| formula | space group | theory | result |
|---|---|---|---|
| hexagonal Nb₄InC₂Bi | P6̄m2 | DFT-r2SCAN | mean Bader basin volume (Nb) 14.2 Å³; mean Bader basin volume (In) 24.3 Å³; mean Bader basin volume (C) 11.9 Å³; mean Bader basin volume (Bi) 25.6 Å³ |
| orthorhombic HfAuZn₃ | Pnma | DFT-r2SCAN | mean Bader basin volume (Hf) 16.7 Å³; mean Bader basin volume (Au) 21.7 Å³; mean Bader basin volume (Zn) 15.0 Å³ |
| VWFe | P4/nmm | DFT-r2SCAN | mean Bader basin volume (V) 10.5 Å³; mean Bader basin volume (W) 17.1 Å³; mean Bader basin volume (Fe) 13.7 Å³ |
| Rb2WF7 | C2/c | r2SCAN+U | mean Bader basin volume (Rb) 26.6 Å³; mean Bader basin volume (W) 9.1 Å³; mean Bader basin volume (F) 15.3 Å³ |
| monoclinic BaMnSe₂ | P2₁/c | r2SCAN+rVV10 | mean Bader basin volume (Ba) 28.4 Å³; mean Bader basin volume (Mn) 15.6 Å³; mean Bader basin volume (Se) 39.7 Å³ |
| CaMg(HAsO4)2·2H2O | P-1 | r2SCAN+rVV10 | mean Bader basin volume (Ca) 11.9 Å³; mean Bader basin volume (Mg) 4.7 Å³; mean Bader basin volume (H) 1.8 Å³; mean Bader basin volume (As) 7.6 Å³; mean Bader basin volume (O) 16.5 Å³ |
| orthorhombic Mg₆AgSn₅ | Cmmm | DFT-r2SCAN | mean Bader basin volume (Mg) 7.7 Å³; mean Bader basin volume (Ag) 32.0 Å³; mean Bader basin volume (Sn) 39.2 Å³ |
| tetragonal Ca₂Pt₃AgZn₄ | P4̄m2 | DFT-r2SCAN | mean Bader basin volume (Ca) 13.8 Å³; mean Bader basin volume (Pt) 26.8 Å³; mean Bader basin volume (Ag) 19.8 Å³; mean Bader basin volume (Zn) 14.7 Å³ |
| tetragonal LaGdIn₆ | P4/mmm | DFT-r2SCAN | mean Bader basin volume (La) 23.6 Å³; mean Bader basin volume (Gd) 19.8 Å³; mean Bader basin volume (In) 27.4 Å³ |
| triclinic C₁₄H₁₇N₃O₄ | P1̄ | r2SCAN+rVV10 | mean Bader basin volume (C) 9.4 Å³; mean Bader basin volume (H) 4.7 Å³; mean Bader basin volume (O) 17.2 Å³; mean Bader basin volume (N) 13.6 Å³ |
| trigonal Bi₂Te₃ | P3̄m1 | r2SCAN+rVV10 | mean Bader basin volume (Bi) 27.0 Å³; mean Bader basin volume (Te) 41.4 Å³ |
| orthorhombic GeAs₂ | Pbam | r2SCAN+rVV10 | mean Bader basin volume (Ge) 18.5 Å³; mean Bader basin volume (As) 26.7 Å³ |
| rhombohedral Sr₃Sc₂(SeO₃)₆ | R3̄c | DFT-r2SCAN | mean Bader basin volume (Sr) 17.4 Å³; mean Bader basin volume (Sc) 8.4 Å³; mean Bader basin volume (Se) 16.8 Å³; mean Bader basin volume (O) 15.9 Å³ |
| orthorhombic NdNiC₂ | Amm2 | DFT-r2SCAN | mean Bader basin volume (Nd) 17.9 Å³; mean Bader basin volume (Ni) 13.0 Å³; mean Bader basin volume (C) 11.0 Å³ |
| hexagonal MnRhGe | P6̄2m | DFT-r2SCAN | mean Bader basin volume (Mn) 11.6 Å³; mean Bader basin volume (Rh) 17.5 Å³; mean Bader basin volume (Ge) 15.3 Å³ |
| monoclinic CsCr₅Te₈ | C2/m | r2SCAN+rVV10 | mean Bader basin volume (Cs) 37.0 Å³; mean Bader basin volume (Cr) 12.3 Å³; mean Bader basin volume (Te) 35.8 Å³ |